{"formula": "monoclinic ordered MgGeAs1.5P0.5", "sg": "C2, no. 5", "xc": "AFQMC on cohesion (with the RPA's size correction)", "cohesive energy by AFQMC [eV per atom]": 3.301, "share of the cohesive energy that comes from correlation [%]": 49}
{"formula": "orthorhombic CaZnF4", "sg": "Cmc2_1, no. 36", "xc": "AFQMC on cohesion (with the RPA's size correction)", "cohesive energy by AFQMC [eV per atom]": 4.437, "share of the cohesive energy that comes from correlation [%]": 24}
{"formula": "stannite Cu2ZnGeS4", "xc": "AFQMC on cohesion (with the RPA's size correction)", "cohesive energy by AFQMC [eV per atom]": 3.691, "share of the cohesive energy that comes from correlation [%]": 48}
{"formula": "tetragonal LiBeAs", "sg": "P4/nmm, no. 129", "xc": "AFQMC on cohesion (with the RPA's size correction)", "cohesive energy by AFQMC [eV per atom]": 3.29, "share of the cohesive energy that comes from correlation [%]": 39}
{"formula": "trigonal SrCa2P2", "sg": "P-3m1, no. 164", "xc": "AFQMC on cohesion (with the RPA's size correction)", "cohesive energy by AFQMC [eV per atom]": 3.74, "share of the cohesive energy that comes from correlation [%]": 36.2}
{"formula": "zinc blende ZnS", "xc": "AFQMC on cohesion (with the RPA's size correction)", "cohesive energy by AFQMC [eV per atom]": 3.206, "share of the cohesive energy that comes from correlation [%]": 37, "experimental value": "cohesive energy = 609 kJ/mol, or 3.16 eV per atom (zinc blende)"}
{"formula": "tetragonal BaMoO4", "xc": "AFQMC on cohesion (with the RPA's size correction)", "cohesive energy by AFQMC [eV per atom]": 5.91, "share of the cohesive energy that comes from correlation [%]": 49.1}
{"formula": "trigonal BaBi2O6", "sg": "P-31m, no. 162", "xc": "AFQMC on cohesion (with the RPA's size correction)", "cohesive energy by AFQMC [eV per atom]": 4.072, "share of the cohesive energy that comes from correlation [%]": 61}
{"formula": "tetragonal Ba4P2O", "sg": "I4/mmm, no. 139", "xc": "AFQMC on cohesion (with the RPA's size correction)", "cohesive energy by AFQMC [eV per atom]": 4.088, "share of the cohesive energy that comes from correlation [%]": 41}
{"formula": "cubic Li6O(AsO4)Br", "sg": "F-43m, no. 216", "xc": "AFQMC on cohesion (with the RPA's size correction)", "cohesive energy by AFQMC [eV per atom]": 4.23, "share of the cohesive energy that comes from correlation [%]": 37}
{"formula": "SrSn3S4", "sg": "Pm", "xc": "AFQMC on cohesion (with the RPA's size correction)", "cohesive energy by AFQMC [eV per atom]": 3.98, "share of the cohesive energy that comes from correlation [%]": 46}
{"formula": "half-Heusler LiMgP", "xc": "AFQMC on cohesion (with the RPA's size correction)", "cohesive energy by AFQMC [eV per atom]": 3.15, "share of the cohesive energy that comes from correlation [%]": 38.1}
{"formula": "RbKS", "sg": "Pnma", "xc": "AFQMC on cohesion (with the RPA's size correction)", "cohesive energy by AFQMC [eV per atom]": 2.794, "share of the cohesive energy that comes from correlation [%]": 37}
{"formula": "monoclinic BaSn2Cl6", "sg": "C2/m, no. 12", "xc": "AFQMC on cohesion (with the RPA's size correction)", "cohesive energy by AFQMC [eV per atom]": 3.61, "share of the cohesive energy that comes from correlation [%]": 33.8}
{"formula": "trigonal MgBe2P2", "sg": "P-3m1, no. 164", "xc": "AFQMC on cohesion (with the RPA's size correction)", "cohesive energy by AFQMC [eV per atom]": 3.73, "share of the cohesive energy that comes from correlation [%]": 38}
{"formula": "rhombohedral MgScAlO4", "sg": "R3m, no. 160", "xc": "AFQMC on cohesion (with the RPA's size correction)", "cohesive energy by AFQMC [eV per atom]": 6.283, "share of the cohesive energy that comes from correlation [%]": 29}
{"formula": "monoclinic BaSrSiO4", "sg": "P2_1/m, no. 11", "xc": "AFQMC on cohesion (with the RPA's size correction)", "cohesive energy by AFQMC [eV per atom]": 6.02, "share of the cohesive energy that comes from correlation [%]": 32}
{"formula": "palmierite-type Ba3Nb2O8", "xc": "AFQMC on cohesion (with the RPA's size correction)", "cohesive energy by AFQMC [eV per atom]": 6.369, "share of the cohesive energy that comes from correlation [%]": 39}
{"formula": "trigonal CaZn2N2", "sg": "P-3m1, no. 164", "xc": "AFQMC on cohesion (with the RPA's size correction)", "cohesive energy by AFQMC [eV per atom]": 3.397, "share of the cohesive energy that comes from correlation [%]": 56}
{"formula": "tetragonal AgZn2BO4", "sg": "I-42m, no. 121", "xc": "AFQMC on cohesion (with the RPA's size correction)", "cohesive energy by AFQMC [eV per atom]": 4.518, "share of the cohesive energy that comes from correlation [%]": 37}
{"formula": "Li2CaO2", "sg": "P-3m1", "xc": "AFQMC on cohesion (with the RPA's size correction)", "cohesive energy by AFQMC [eV per atom]": 4.61, "share of the cohesive energy that comes from correlation [%]": 34}
{"formula": "rhombohedral AuSiP", "sg": "R3m, no. 160", "xc": "AFQMC on cohesion (with the RPA's size correction)", "cohesive energy by AFQMC [eV per atom]": 4.16, "share of the cohesive energy that comes from correlation [%]": 49.3}
{"formula": "tetragonal Al2SiS", "sg": "I-42d, no. 122", "xc": "AFQMC on cohesion (with the RPA's size correction)", "cohesive energy by AFQMC [eV per atom]": 4.20, "share of the cohesive energy that comes from correlation [%]": 36}
{"formula": "Ge", "xc": "AFQMC on cohesion (with the RPA's size correction)", "cohesive energy by AFQMC [eV per atom]": 4.023, "share of the cohesive energy that comes from correlation [%]": 46, "experimental value": "cohesive energy = 372 kJ/mol (diamond structure)"}
{"formula": "orthorhombic MgAl2SiN4", "sg": "Pmn2_1, no. 31", "xc": "AFQMC on cohesion (with the RPA's size correction)", "cohesive energy by AFQMC [eV per atom]": 5.62, "share of the cohesive energy that comes from correlation [%]": 35.3}
{"formula": "ZnTe", "xc": "AFQMC on cohesion (with the RPA's size correction)", "cohesive energy by AFQMC [eV per atom]": 2.465, "share of the cohesive energy that comes from correlation [%]": 45, "experimental value": "cohesive energy = 2.28 eV per atom (printed per chemical bond, four bonds per atom pair)"}
{"formula": "orthorhombic Cu2GeTeS2", "sg": "Imm2, no. 44", "xc": "AFQMC on cohesion (with the RPA's size correction)", "cohesive energy by AFQMC [eV per atom]": 3.603, "share of the cohesive energy that comes from correlation [%]": 53}